Calculated properties

r2SCAN+rVV10 run on LaCl3(10-10) slab, reaction La(dmae)* + 2 Cl* → La vacancy + LaCl2(dmae)(g) (dmae = 2-dimethylaminoethoxide) at a top La atom (originally bonded to 8 Cl), 1.96 nm^2 surface supercell (remark: not checked against measurements) finished: energy change on desorption of the etch product = 4.85 eV
RPBE//r2SCAN+rVV10 run on YF3(010), reaction YI2* + F* → Y vacancy + YFI2(g) at a top Y atom (originally bonded to 8 F), 1.66 nm² cell (remark: not checked against measurements) finished: energy change on desorption of the etch product = 2.73 eV
RPBE//r2SCAN+rVV10 run on fluorinated β-Ga2O3(010), with 11.6 F per nm², reaction Ga(NH2)* + 2 F* → Ga vacancy + GaF2(NH2)(g) at a top Ga atom (originally bonded to 3 F and 2 O), 1.37 nm² cell (remark: not checked against measurements; the surface is metastable, as it has a lower form) finished: energy change on desorption of the etch product = 2.88 eV
ωB97M-V//r2SCAN+rVV10 run on β-ZrF4(-111), reaction ZrI2* + 2 F* → Zr vacancy + ZrF2I2(g) at a top Zr atom (originally bonded to 6 F), 1.80 nm² cell (remark: not checked against measurements) finished: energy change on desorption of the etch product = 2.13 eV